Simulation summary

Crystal, Space group, Functional, Remark, Cell volume per atom [Å^3/atom]
ordered chalcopyrite zinc tin phosphide, -, CHGNet 0.3.0 (machine-learned potential), -, 23.2
intermetallic MnCoSn2, Fm-3m, GGA-PBEsol, not the ground state, 15.7
intermetallic Pt3Au2Ag, Amm2, EAM (force field), -, 15.9
NaLiH2, P4/mmm, PET-MAD-S 1.6+D3(BJ) (machine-learned potential), -, 10.6
intermetallic Zn3Cd, Imm2, GGA-PBEsol, -, 16.1
intermetallic Fe4Ni, I4/m, GGA-PBEsol, -, 11.1
InAl5N6 (indium aluminum nitride), Cm, PET-MAD-S 1.6 (machine-learned potential), -, 11.2
Zn4S3Te, Amm2, optB88-vdW, -, 22.9